* theta-Al2O3, vacancy–Ga complex (Va_{O}–Ga_{Al}), charge -1, spin 1/2, on the Al site with 4 O at a mean 1.77 Å and the O site with 3 Al at a mean 1.79 Å, about C1 symmetry, nucleus: Al with 5 O at 1.89 to 2.05 Å, with the most spin: DFT-HSE06 atomic spin population (Voronoi partitioning) 0.280 electrons, PAW-sphere s spin population of the atom 0.069 electrons, atomic p spin population ρp (PAW sphere) 0.053 electrons, d contribution to the site's PAW-sphere spin magnetisation 0.010 electrons
* 4H-SiC, B–Al complex (B_{C}–Al_{Si}), 4H polytype, charge +1, spin 1/2, on the hexagonal site of Si and the quasi-cubic site of C, about Cs symmetry, nucleus: Si with 3 C at 1.87 to 1.90 Å and 1 B at 1.93 Å, 1.93 Å from the atom with the most spin: DD-PBE0 on HSE06 geometries (remark: this charge is never the stable one; probably depends on the cell's size) atomic spin population (Voronoi partitioning) 0.001 electrons
* zincblende GaP [F-43m], vacancy–Si complex (Va_{Ga}–Si_{Ga}), charge -1, spin 1/2, about C1 symmetry, nucleus: P with 4 Ga at 2.36 to 2.40 Å, 3.84 Å from the atom with the most spin: DFT-HSE06 atomic spin population (Voronoi partitioning) 0.043 electrons, PAW-sphere s spin population of the atom 0.002 electrons, atomic p spin population ρp (PAW sphere) 0.026 electrons
* HfZrO4 [Pc], N on O's site next to Y on Zr's site, polar orthorhombic phase, Hf and Zr in alternate (001) planes, charge +1, spin 1/2, on the O site with 2 Hf and 1 Zr at a mean 2.11 Å, about C1 symmetry, nucleus: Y with 7 O at 2.15 to 3.02 Å and 1 N at 2.62 Å, part of the defect, 2.62 Å from the atom with the most spin: DD-PBE0 on HSE06 geometries atomic spin population (Voronoi partitioning) 0.022 electrons
* diamond cubic Si [Fd-3m], Bi–vacancy pair (E center) (Va_{Si}–Bi_{Si}), charge -1, spin 1, about C3v symmetry, nucleus: Si with 4 Si at 2.36 Å, 3.91 Å from the atom with the most spin, mean of 3 alike: DD-PBE0 on HSE06 geometries atomic spin population (Voronoi partitioning) 0.022 electrons
* β-Si3N4 [P63/m], Nb dopant on a Si site (Nb_{Si}), charge 0, spin 1/2, about Cs symmetry, nucleus: Si with 4 N at 1.71 to 1.76 Å, 3.0 Å from the atom with the most spin, mean of 2 alike: r2SCAN on HSE06 geometries atomic spin population (Voronoi partitioning) 0.019 electrons
* m-HfO2, vacancy–W complex (Va_{O}–W_{Hf}), charge -2, spin 1, on the O site with 3 Hf at a mean 2.08 Å, about C1 symmetry, nucleus: W with 4 O at 2.06 to 2.18 Å and 2 Hf at 2.75 to 2.77 Å, part of the defect and with the most spin: r2SCAN on HSE06 geometries (remark: the ground state is unsure) atomic spin population (Voronoi partitioning) 1.257 electrons
* wurtzite AlN [P63mc], vacancy–Zr complex (Va_{N}–Zr_{Al}), charge +1, spin 1/2, about Cs symmetry, nucleus: Zr with 4 N at 2.04 to 2.79 Å, part of the defect and with the most spin: r2SCAN on HSE06 geometries atomic spin population (Voronoi partitioning) 0.446 electrons
* beta-Ga2O3 [C2/m], N on O's site next to S on O's site, charge 0, spin 1/2, on the O site with 3 Ga at a mean 1.91 Å and the O site with 3 Ga at a mean 1.87 Å, about C1 symmetry, nucleus: S with 3 Ga at 2.19 to 2.28 Å, part of the defect, 3.21 Å from the atom with the most spin: DFT-HSE06 (remark: this charge is never the stable one) atomic spin population (Voronoi partitioning) 0.023 electrons, atomic p spin population ρp (PAW sphere) 0.017 electrons
* m-ZrO2, Y–Mg complex (Y_{Zr}–Mg_{Zr}), charge 0, spin 1/2, about C1 symmetry, nucleus: Zr with 7 O at 2.06 to 2.32 Å, 2.32 Å from the atom with the most spin: r2SCAN on HSE06 geometries atomic spin population (Voronoi partitioning) -0.005 electrons
* cubic InP [F-43m], Ga dopant on a P site (Ga_{P}), charge +3, spin 1/2, about Cs symmetry, nucleus: In with 4 P at 2.54 to 2.59 Å, 5.72 Å from the atom with the most spin, mean of 2 alike: r2SCAN on HSE06 geometries (remark: this charge is never the stable one) atomic spin population (Voronoi partitioning) 0.018 electrons
* rutile GeO2 [P42/mnm], Si on Ge's site next to a vacancy of Ge, charge -2, spin 1, about C1 symmetry, nucleus: Si with 6 O at 1.76 to 1.81 Å, part of the defect, 5.4 Å from the atom with the most spin: DD-PBE0 on HSE06 geometries atomic spin population (Voronoi partitioning) -0.010 electrons
* zincblende SiGe [F-43m], Pt dopant on a Si site (Pt_{Si}), an ordered alloy, charge +1, spin 1/2, about C3v symmetry, nucleus: Si with 4 Ge at 2.40 Å, 7.8 Å from the atom with the most spin, mean of 3 alike: DD-PBE0 on HSE06 geometries (remark: sensitive to the k-mesh) atomic spin population (Voronoi partitioning) 0.012 electrons
* monoclinic InGaZnO4 [P2/m], Mg–Li complex (Mg_{Zn}–Li_{Zn}), Ga and Zn ordered in rows, charge 0, spin 1/2, about C1 symmetry, nucleus: Ga with 5 O at 1.87 to 2.11 Å, 1.91 Å from the atom with the most spin: PBEsol on HSE06 geometries atomic spin population (Voronoi partitioning) -0.007 electrons
* sinoite (Si2N2O), N–F complex (N_{O}–F_{O}), charge +1, spin 1/2, about Cs symmetry, nucleus: F with 2 Si at 1.78 to 1.79 Å, part of the defect, 3.04 Å from the atom with the most spin: PBEsol on HSE06 geometries atomic spin population (Voronoi partitioning) -0.001 electrons
* alpha-quartz SiO2, S–B complex (S_{O}–B_{Si}), charge +2, spin 1/2, about C1 symmetry, nucleus: Si with 3 O at 1.58 to 1.60 Å and 1 S at 2.36 Å, 2.36 Å from the atom with the most spin: DFT-HSE06 atomic spin population (Voronoi partitioning) -0.001 electrons, PAW-sphere s spin population of the atom -0.002 electrons, atomic p spin population ρp (PAW sphere) -0.004 electrons
* hexagonal La2O3 [P-3m1], vanadium dopant on a La site, charge 0, spin 1, about C3v symmetry, nucleus: V with 4 O at 1.91 to 1.97 Å, part of the defect and with the most spin: DD-PBE0 on HSE06 geometries atomic spin population (Voronoi partitioning) 1.857 electrons
* zincblende GaAs [F-43m], vacancy–Sn complex (Va_{Ga}–Sn_{Ga}), charge 0, spin 1, about Cs symmetry, nucleus: Ga with 4 As at 2.44 to 2.47 Å, 4.58 Å from the atom with the most spin, mean of 2 alike: r2SCAN on HSE06 geometries (remark: probably depends on the cell's size) atomic spin population (Voronoi partitioning) 0.007 electrons
* zircon-type HfSiO4, Cu dopant on a Hf site (Cu_{Hf}), charge -2, spin 1/2, about C2v symmetry, nucleus: Cu with 4 O at 2.06 to 2.11 Å, part of the defect and with the most spin: DD-PBE0 on HSE06 geometries atomic spin population (Voronoi partitioning) 0.856 electrons
* bixbyite Y2O3, vacancy–F complex (Va_{O}–F_{O}), charge 0, spin 1/2, about C1 symmetry, nucleus: Y with 5 O at 2.27 to 2.32 Å, 4.05 Å from the atom with the most spin: r2SCAN on HSE06 geometries atomic spin population (Voronoi partitioning) 0.109 electrons
* rutile TiO2, Mo dopant on a Ti site (Mo_{Ti}), charge 0, spin 1, about C2h symmetry, nucleus: O with 2 Ti at 1.89 to 1.95 Å and 1 Mo at 2.05 Å, 2.05 Å from the atom with the most spin, mean of 2 alike: r2SCAN on HSE06 geometries atomic spin population (Voronoi partitioning) 0.065 electrons
* rutile SnO2 [P42/mnm], Ga on Sn's site next to In on Sn's site, charge -1, spin 1/2, about Cs symmetry, nucleus: Sn with 6 O at 2.04 to 2.07 Å, 4.78 Å from the atom with the most spin: DD-PBE0 on HSE06 geometries atomic spin population (Voronoi partitioning) 0.000 electrons
* diamond-cubic Ge [Fd-3m], Hg on Ge's site, at the measured lattice, charge 0, spin 1, about C3v symmetry, nucleus: Ge with 3 Ge at 2.43 Å and 1 Hg at 2.50 Å, 2.5 Å from the atom with the most spin: DD-PBE0 on HSE06 geometries (remark: the ground state is unsure; probably depends on the cell's size; sensitive to the k-mesh) atomic spin population (Voronoi partitioning) 0.011 electrons
* cubic diamond (C), Sn–O complex (Sn_{C}–O_{C}), charge -1, spin 1/2, about C1 symmetry, nucleus: Sn with 1 O at 1.84 Å and 7 C at 1.92 to 2.56 Å, part of the defect, 2.52 Å from the atom with the most spin: PBEsol on HSE06 geometries atomic spin population (Voronoi partitioning) 0.007 electrons